| compound | case | theory | result |
|---|---|---|---|
| the product complex of the gas-phase ligand exchange Nb((CH3)3CN)(N(CH3)2)3 + AlH(CH3)2 → NbH((CH3)3CN)(N(CH3)2)2 + Al(N(CH3)2)(CH3)2 | singlet | ωB97X-D3(BJ) | ΔS(298 K, 1 bar) relative to separated reactants -223.6 J/(mol K); N–Al distance for the extra bond between the two reactants 1.94 Å; Mayer bond order of the extra nitrogen–aluminum bond connecting the two reactant fragments 0.56; sum of Hirshfeld atomic charges Σq over the fragment from reactant 1 0.21 e |
| reactant complex of the gas-phase ligand exchange ScCp3 + AlCl3 → ScCp2Cl + AlCpCl2 | spin multiplicity 1 | ωB97X-D3(BJ) | ΔS(298 K, 1 bar) relative to separated reactants -170.1 J/(mol K); sum of Hirshfeld atomic charges Σq over the fragment from reactant 1 0.43 e |
| product complex (PC) for the abstraction Ti(CH3)Cl3(g) + CH3(g) → Ti(CH3)Cl2(g) + CH3Cl(g) | doublet state | ωB97X-D3(BJ) | ΔS(298 K, 1 bar) relative to separated reactants -115.4 J/(mol K); sum of Hirshfeld atomic charges Σq over the fragment from reactant 1 -0.19 e; excess of spin-up over spin-down electrons on the first reactant's atoms 0.99 |
| reactant complex of the gas-phase reaction MoCp2 + SiF(OH)(OSiH3)2 → MoH(OSiF(OSiH3)2)Cp2 | triplet; second reactant: a molecular model of a silanol beside a fluoride; surface modeled: silica | ωB97X-D3(BJ) | ΔS(298 K, 1 bar) relative to separated reactants -189.0 J/(mol K); sum of Hirshfeld atomic charges Σq over the fragment from reactant 1 0.11 e; excess of spin-up over spin-down electrons on the first reactant's atoms 1.96 |
| reactant complex of the gas-phase insertion Pt(CH3)2(cod) + SiHCl → Pt(SiHClCH3)(CH3)(cod) | singlet; cod: 1,5-cyclooctadiene | ωB97X-D3(BJ) | ΔS(298 K, 1 bar) relative to separated reactants -174.1 J/(mol K); sum of Hirshfeld atomic charges Σq over the fragment from reactant 1 0.24 e |
| product complex (PC) for the abstraction RuF5(g) + CH3(g) → RuF4(g) + CH3F(g) | quintet | ωB97X-D3(BJ) | ΔS(298 K, 1 bar) relative to separated reactants -113.2 J/(mol K); sum of Hirshfeld atomic charges Σq over the fragment from reactant 1 -0.23 e; excess of spin-up over spin-down electrons on the first reactant's atoms 3.99 |
| reactant complex of the gas-phase insertion Ti(CH3)2Cp2 + SiCl2 → Ti(SiCl2CH3)(CH3)Cp2 | spin multiplicity 1 | ωB97X-D3(BJ) | ΔS(298 K, 1 bar) relative to separated reactants -181.7 J/(mol K); sum of Hirshfeld atomic charges Σq over the fragment from reactant 1 0.45 e |
| prereaction complex for gas-phase formation of Hf(NH2NH)(CH3O)3 and CH3OH from Hf(CH3O)4 and N2H4 by protonolysis | spin multiplicity 1 | ωB97X-D3(BJ) | ΔS(298 K, 1 bar) relative to separated reactants -158.3 J/(mol K); sum of Hirshfeld atomic charges Σq over the fragment from reactant 1 -0.20 e |
| product complex of the gas-phase reaction Ru(C2H5)Cp(CO)2 + SiH(OSiH3)3 → RuH(C2H5)(CO)2 + Si(OSiH3)3(cyclo[CHCHCHCHCH]) | singlet; second reactant: a molecular model of a hydride; surface modeled: silica | ωB97X-D3(BJ) | ΔS(298 K, 1 bar) relative to separated reactants -214.9 J/(mol K); Ru–O distance for the extra bond between the two reactants 2.22 Å; Mayer bond order of the extra ruthenium–oxygen bond connecting the two reactant fragments 0.15; sum of Hirshfeld atomic charges Σq over the fragment from reactant 1 -0.04 e |
| post-reaction complex of the silylation MoOCl3 + SiH2Cl2 → MoO(SiHCl2)Cl2 + HCl in the gas phase | doublet state | ωB97X-D3(BJ) | ΔS(298 K, 1 bar) relative to separated reactants -155.7 J/(mol K); sum of Hirshfeld atomic charges Σq over the fragment from reactant 1 -0.06 e; excess of spin-up over spin-down electrons on the first reactant's atoms 0.98 |
| precursor complex in the gas-phase ligand metathesis of SiH3OCH3 with AlH3 giving SiH4 and AlH2(CH3O) | spin multiplicity 1 | ωB97X-D3(BJ) | ΔS(298 K, 1 bar) relative to separated reactants -138.2 J/(mol K); sum of Hirshfeld atomic charges Σq over the fragment from reactant 1 0.25 e |
| ligand-exchange intermediate for WH3F3(g) + AlH3(g) → WH4F2(g) + AlH2F(g) | singlet spin state, old bonds retained alongside the new | ωB97X-D3(BJ) | ΔS(298 K, 1 bar) relative to separated reactants -159.8 J/(mol K); W–Al distance for the extra bond between the two reactants 2.93 Å; Mayer bond order of the extra tungsten–aluminum bond connecting the two reactant fragments 0.17; sum of Hirshfeld atomic charges Σq over the fragment from reactant 1 0.01 e |